| Formula | Space group | Theory | Remark | Formation enthalpy [eV atom⁻¹] |
|---|---|---|---|---|
| AlBNP | P3m1 | PET-OMAD-S (machine-learned potential) | - | -0.80 |
| zirconium vanadium nitride (ZrVN) | P4/nmm, No. 129 | PET-OMAD-S (machine-learned potential) | - | -1.32 |
| Sc4CuAu3 intermetallic | Im-3m, No. 229 | r2SCAN | - | -0.73 |
| CaBe2P2 | P-3m1 | PBEsol | - | -0.76 |
| magnesium zinc oxide (MgZnO2) | R3m, No. 160 | PBE+D3(BJ) | doubtful: it includes the strain energy of another functional's geometry | -2.05 |
| tantalum tungsten nitride (TaWN) | P3m1, No. 156 | PBEsol | - | -0.46 |
| AlHfCN | P3m1, No. 156 | r2SCAN+D3(BJ)-ATM | - | -0.52 |
| GaB2N2P | I-4m2 | r2SCAN+rVV10 | - | -0.45 |
| hafnium titanium hydride (Hf3TiH8) | I4/mmm, No. 139 | PBEsol | - | -0.60 |
| VNbN2 | P-6m2 | PET-OMAD-S (machine-learned potential) | - | -1.27 |
| aluminum indium nitride (AlInN2) | R-3m, No. 166 | vdW-DF2 | - | -0.41 |
| YCaGeH | P-6m2, No. 187 | LDA | - | -0.57 |
| HgCdSeTe | R3m, No. 160 | PBE | - | -0.36 |
| WNb intermetallic | Pm-3m, No. 221 | r2SCAN | - | -0.04 |
| HfNbC | R3m | r2SCAN | - | -0.65 |
| mercury zinc selenide (Hg2ZnSe3) | P3m1, No. 156 | LDA | - | -0.34 |